First-principles data

orthorhombic MnCo (space group Pmma) was studied in r²SCAN, where its volume equals 10 Å³ per atom.

tetragonal CsTaAs₂ (space group I4̄2d) was studied in HSE06, where its formation energy equals -0.3 eV per atom.

orthorhombic ordered Ta₀.₂₅Nb₀.₇₅Mo (space group Pmmm) was studied in GGA-PBEsol, where its density of states within about 0.2 eV of the Fermi level equals 0.593 states/eV per atom, its shear modulus (Hill average) equals 88.45 GPa, its Young's modulus (Hill average) equals 235.9 GPa, its Poisson's ratio (Hill average) equals 0.334, its longitudinal speed of sound in a polycrystal equals 5.744 km/s and its transverse speed of sound in a polycrystal equals 2.869 km/s.

Within HSE06+D3(BJ), Zr2PSe2 (space group C2/m) is found to have a volume of 21 Å³ per atom.

Within LDA, orthorhombic InGa₃P₂Sb₂ (space group Amm2) is found to have a formation energy of -0.2 eV per atom.

Within r²SCAN, MoPd3 (space group I4/mmm) is found to have an elastic Debye temperature of 386.5 K.

Within EAM (force field), trigonal Ti₂AgAl₃ (space group P3m1) is found to have a lowest optical phonon at the zone centre (negative if imaginary) of 36.16 cm⁻¹.

rhombohedral MgSiO₃ (space group R3c) was studied in rMS-RPBEl, where its formation energy equals -2.5 eV per atom. Experiment gives MgSiO3 (enstatite, Pbca) a formation enthalpy of -1545.6 kJ/mol, or -3.2038 eV/atom (298.15 K).

Within BEEF-vdW, monoclinic Mg₂Zn₂SeS₃ (space group C2) is found to have a theoretical band gap of 2.5 eV.

Within r²SCAN, cubic CaMgScIn (space group F4̄3m) is found to have a lattice constant a of 7.397 Å, a density of 3.679 g/cm³ and a mean distance to the nearest neighbour of 3.203 Å.

rhombohedral K₂LiP (space group R3m) was studied in GGA-PBEsol, where its shear modulus (Hill average) equals 5.70 GPa, its Young's modulus (Hill average) equals 13.69 GPa, its elastic constant C11 equals 40.22 GPa, its elastic constant C12 equals 10.83 GPa, its elastic constant C13 equals 5.13 GPa and its elastic constant C33 equals 2.01 GPa.

orthorhombic MgInNO (space group Pmc2₁) was studied in r2SCANh, where its theoretical band gap equals 1.7 eV.